DFT results

| compound | space group | case | functional | remark | formation energy [eV] |
|---|---|---|---|---|---|
| Pt₂GaSi | P2₁/m | neutral Ga interstitial, 32-atom cell, chemical potentials of the pure elements | DFT-r2SCAN | - | 2.62 |
| Ga7AlN6P2 | Cm | neutral Al-on-Ga antisite (site 6 of 7), 32-atom cell, from the pure elements | rev-vdW-DF2 | doubtful: it includes the strain energy of another functional's geometry | -1.36 |
| VFe₂Pt₉ | P4/mmm | neutral vanadium-on-Fe antisite, 48-atom cell, chemical potentials of the pure elements | r2SCAN+rVV10 | doubtful: it includes the strain energy of another functional's geometry | -0.87 |
| Al₅N₄As | Cm | neutral N vacancy (site 1 of 2), 30-atom cell, chemical potentials of the pure elements | DFT-HSE06 | doubtful: it includes the strain energy of another functional's geometry | 4.19 |
| AgCu₂I₄ | I4̄ | neutral Ag-on-Cu antisite (site 1 of 2), 35-atom cell, chemical potentials of the pure elements | DFT-PBEsol | - | 0.07 |
| La₂Au₄Ga₃Si | P4̄m2 | neutral Si-on-Ga antisite (4-fold site), 30-atom cell, chemical potentials of the pure elements | PET-MAD-S 1.6 (machine-learned potential) | - | 0.24 |
| Mg₁₁YCu | C2/m | neutral Y-on-Cu antisite, 52-atom cell, chemical potentials of the pure elements | DFT-HSE06 | doubtful: it includes the strain energy of another functional's geometry | 1.03 |
| TaSe₂H | R3m | neutral Se vacancy (site 2 of 2), 28-atom cell, chemical potentials of the pure elements | PET-OMat-S (machine-learned potential) | doubtful: it includes the strain energy of another functional's geometry | 2.38 |
| Zn7S6Se | R3m | neutral S vacancy (site 2 of 6), 42-atom cell, from the pure elements | DFT-r2SCAN | - | 4.14 |
| Sb6S4Se2Te3 | - | neutral S-on-Se antisite (3-fold site) in a sheet, 30-atom cell, from the pure elements | DFT-r2SCAN | doubtful: it includes the strain energy of another functional's geometry | 0.04 |
| Nb₃MoN₄ | P6̄m2 | neutral N vacancy (next to 3 Mo and 3 Nb), 32-atom cell, chemical potentials of the pure elements | DFT-HSE06 | doubtful: it includes the strain energy of another functional's geometry | 0.90 |
| Mg₃AgIn | Pm3̄m | neutral Ag vacancy, 30-atom cell, chemical potentials of the pure elements | DFT-HSE06 | doubtful: it includes the strain energy of another functional's geometry | 0.69 |